Computed values

## rhombohedral Na₂TiTeO₆ (R3)
r2SCAN meta-GGA results
mean linear thermal expansion coefficient at 300 K within the full quasi-harmonic approximation (r2SCAN): 14.5 ppm/K
fraction of the positive contribution to thermal expansion canceled by modes with negative Grüneisen parameters at 300 K (r2SCAN): 0.0 %

## ceria (CeO2) (Fm-3m)
r2SCAN meta-GGA results
mean linear thermal expansion coefficient at 300 K within the full quasi-harmonic approximation (r2SCAN): 11.4 ppm/K
degree of cancellation of the positive CTE contribution by negative thermal expansion (NTE) modes at T = 300 K, calculated with r2SCAN: 0.0 %
experiment: linear thermal expansion coefficient 10.58 10⁻⁶/K (fluorite, 293 to 1173 K, dilatometry)

## tetragonal La₄Gd₂Pb₂C (I4/mmm)
r²SCAN+rVV10, fully quasi-harmonic results
mean linear thermal expansion coefficient at 300 K within the full quasi-harmonic approximation (r2SCAN): 12.4 ppm/K

## elpasolite Cs₂NaScF₆
r²SCAN, fully quasi-harmonic results
mean linear thermal expansion coefficient at 300 K within the full quasi-harmonic approximation (r2SCAN): 37.9 ppm/K

## LuO(OH) (Pmn21)
r²SCAN+D4 results
mean linear thermal expansion coefficient at 300 K within the full quasi-harmonic approximation (r2SCAN): 7.5 ppm/K
degree of cancellation of the positive CTE contribution by negative thermal expansion (NTE) modes at T = 300 K, calculated with r2SCAN: 4 %

## tetragonal Sc₂Ni₂Sn (P4/mbm)
r2SCAN meta-GGA results
mean linear thermal expansion coefficient at 300 K within the full quasi-harmonic approximation (r2SCAN): 13.9 ppm/K
fraction of the positive contribution to thermal expansion canceled by modes with negative Grüneisen parameters at 300 K (r2SCAN): 0.0 %

## LuAlO₃ perovskite
r2SCAN meta-GGA results
mean linear thermal expansion coefficient at 300 K within the full quasi-harmonic approximation (r2SCAN): 7.3 ppm/K
fraction of the positive contribution to thermal expansion canceled by modes with negative Grüneisen parameters at 300 K (r2SCAN): 0.0 %

## zircon-type TaBO₄
r²SCAN, fully quasi-harmonic results
mean linear thermal expansion coefficient at 300 K within the full quasi-harmonic approximation (r2SCAN): 3.1 ppm/K

## tetragonal NaBaTa₂O₆ (P4/mmm)
r2SCAN meta-GGA results
mean linear thermal expansion coefficient at 300 K within the full quasi-harmonic approximation (r2SCAN): 6.4 ppm/K
fraction of the positive contribution to thermal expansion canceled by modes with negative Grüneisen parameters at 300 K (r2SCAN): 5 %

## cubic Fe₃PtN (Pm3̄m)
r²SCAN+rVV10 results
mean linear thermal expansion coefficient at 300 K within the full quasi-harmonic approximation (r2SCAN): 15.1 ppm/K
fraction of the positive contribution to thermal expansion canceled by modes with negative Grüneisen parameters at 300 K (r2SCAN): 0.0 %

## rhombohedral Mg₃VO₄ (R3̄m)
r2SCAN meta-GGA results
mean linear thermal expansion coefficient at 300 K within the full quasi-harmonic approximation (r2SCAN): 9.7 ppm/K
fraction of the positive contribution to thermal expansion canceled by modes with negative Grüneisen parameters at 300 K (r2SCAN): 0.0 %

## Li2NbO2F (P63/mmc)
r²SCAN, fully quasi-harmonic results
mean linear thermal expansion coefficient at 300 K within the full quasi-harmonic approximation (r2SCAN): 17.4 ppm/K